DFT results

Ti adatom on Si/Ti-terminated C54 TiSi2(100), bulk termination without reconstruction, cell axes ordered so that a is shortest and c longest
functional: r2SCAN meta-GGA
remark: this method missed its lab check on pure metals' adatoms; a lower path may exist; may depend on the cell's size; may not be converged with the cell's size; uses lower magnetic states in which it wasn't relaxed; this ideal face wouldn't be stable in equilibrium; the path runs obliquely to this direction
migration energy along [0-11]: 2.07 eV
Em along [0-11] (from the lowest metastable state on the path): 0.71 eV

Ti at the coincidence interface of Mo(110) with Ti(0001), Γ = 1/1.05 atoms/nm², 15:14 interface supercell, twisted by 0.4°, Ti lattice strained 1.4% and -0.6%
functional: r2SCAN meta-GGA
remark: not checked against measurements; an idealized interface, with no sites tried inside the Ti; the partner has distorted; a lower, rearranged form isn't counted
energy change on moving the solute from a substitutional site in bulk Mo to the most stable segregation site: 0.18 eV

F solute at the Σ = 27 (115)[1-10] symmetrical tilt boundary in face-centred cubic Cu, dopant on Cu site, 3.01 dopant atoms/nm²
functional: PBEsol + Landauer transport
remark: the same calculation in r2SCAN missed its lab check on pure metals' clean boundaries; may depend on the cell's size; the solute changed the boundary's structure; may not be converged; the boundary changed form in its last relaxation
impurity-induced excess boundary resistance (resistance × area): 0.208 fΩ m²
specific resistance (resistance × area): 0.330 fΩ m²
mean reflection coefficient for electrons: 27.2 %
ballistic Landauer conductance per unit area: 0.8244 ×10¹⁵ S/m²

[Cr(NO3)2(H2O)4]⁺ in aqueous solution, octahedral, quartet, ligand bound by 2 O; ligand, in any protonation state: nitrate
functional: B3LYP-D4/C-PCM with no outer waters
length of the O–H bond to the most positive H atom: 0.974 Å
zero-point energy: 353.4 kJ mol⁻¹
number of atoms coordinated to Cr: 6

Si0.5Ge0.5(100)-(2×1), with one H on each dimer atom, etch step (*Si)SiH3 → *SiH + SiH2(g) (SiH2 leaving; once the site has reacted with 2 H2), at the Si that starts bonded to H at 1.48, H at 1.48, H at 1.49 and Si at 2.35 Å, whose 1.48 Å bond breaks, whose 2.35 Å bond breaks, 1.22 nm² cell
functional: HSE06-D3(BJ)//r2SCAN+rVV10
remark: its k-points omit Γ, so the gap may be too wide; one random arrangement of the alloy
calculated electronic gap of the starting thin slab model, counting surface states: 2.20 eV
vacuum-aligned HOMO level of the starting slab: -5.29 eV
slab LUMO energy vs. vacuum before the reaction step: -3.09 eV

hydroxylated α-Al2O3(0001), with 15.3 bridging OH per nm², reaction O-H* + (O)2Zr(NMe2)2* → (O)3Zr(NMe2)* + HNMe2 (later ligand exchange; following O-H* + Zr(NMe2)4 → O-Zr(NMe2)3* + HNMe2 and then O-H* + O-Zr(NMe2)3* → (O)2Zr(NMe2)2* + HNMe2; the grafted Zr is bonded to two O and one OH of the surface), 1.37 nm² cell
functional: r2SCAN+rVV10
saddle-point distance R(H···N) of the bond formed in the reaction: 1.42 Å
TS bond length of the scissile O-H bond: 1.12 Å
TS bond length of the scissile Zr-N bond: 2.26 Å
lower bound for the imaginary frequency ν‡ at the saddle point: 479 cm⁻¹

ordered Hf0.5Zr0.5O2 (Pc), complex of an Y atom occupying a Zr lattice site and a La atom occupying a Hf lattice site (YZr–LaHf), polar orthorhombic phase, Hf and Zr in alternate (001) planes, charge -1, spin 1/2, about C1 symmetry, nucleus: Hf with 7 O at 2.07 to 2.20 Å, 2.13 Å from the atom with the most spin
functional: r2SCAN on HSE06 geometries
remark: this charge is never the stable one; the defect's images may have set the spin's place
net spin within the atom's Voronoi cell: -0.008 electrons

decomposition of surface-bound CH3CH2I to surface-bound CH3CHI and H on Rh(111) with 3.0 coadsorbed CH2CHCH2 per nm², surface cell area 1.01 nm²
functional: optB88-vdW//rev-vdW-DF2
remark: the same calculation in rev-vdW-DF2 missed its lab check on clean surfaces' barriers; the barrier may be too high, as the path starts above the reactants' lowest state; any barrier to entering the layer is left out
apparent activation energy relative to the gas-phase reactant: 0.06 eV